Crystal, Space group, System, Method, Remark, Calculated band gap [eV]
rhombohedral NiAgK₂Br₆(101̄0), R3̄, film thickness 4.2 Å, HSE, -, 0.33
Hf5N4, I4/m, -, BLYP, -, 0.00
trigonal KFr₂I₃, P3̄m1, -, DD-PBE0, -, 5.73
GaGe2Sb, I-42d, "(110) surface, 10.4 Å film", r²SCAN, -, 0.00
alpha-zirconium nitride iodide, -, -, r2SCAN+D3(BJ), -, 1.67
ST12 germanium(1 0 0), -, 8.9 Å film with H-terminated surfaces, optB88-vdW, -, 1.16
orthorhombic NiSrF₄(0 1 0), Cmc2₁, film thickness 21.5 Å, r2SCAN+rVV10, not the ground state, 2.70
Y2Pt2In, P4/mbm, "(100) surface, 3.8 Å film", HSE, -, 0.00
ZnAgHf, -, "(100) surface slab, with a thickness of about 8 Å, orientation given in the ordered crystal's own axes", HSE, -, 0.00
monoclinic Zn₄HgSe₄Te, Cm, -, PBE0, -, 0.86
orthorhombic GaZr₃Se, Cmcm, -, HSE12s, -, 0.00
Ni8Ga2Sb, -, "(001) film, about 11 Å thick (on the ordered crystal's own axes), with Pt for the outermost Ni", HSE, -, 0.00
monoclinic Pd₃RuSi₄, Pm, -, revTPSS, -, 0.00
hexagonal Al₃FeZr₃Si₂(101̄0), P6̄2m, film thickness 11.4 Å, HSE, -, 0.00
tetragonal HfBa₂Se₄(1 0 0), I4/mmm, film thickness 10.2 Å, HSE, -, 1.98
tetragonal Sn₃RhLa(1 0 0), I4mm, film thickness 4.7 Å, HSE, -, 0.00
Sr2CdBi2, Cmc21, -, GGA-PBEsol, doubtful: the gap is so narrow that the bands may be crossed or inverted, 0.05
monoclinic Al₂In₃PSb₄(0 1 0), Cm, film thickness 6.6 Å, r²SCAN, -, 0.46
rhombohedral AlZnBa₂(112̄0), R3m, film thickness 4.5 Å, HSE, -, 0.00
Na2MgSnSe4, I-4, "(100) surface, 13.8 Å film", mTASK, -, 2.84
cubic cesium tetrahydroborate(0 0 1), F4̄3m, film thickness 14.4 Å, HISS, -, 7.25
cubic AuSrP(0 0 1), P2₁3, film thickness 9.8 Å, r²SCAN, -, 0.30
Zr2TiSe6, C2/m, -, MS-B86bl, -, 0.19
tetragonal Zn₃LaCa₂(1 0 1), P4/mmm, film thickness 10.3 Å, HSE, -, 0.00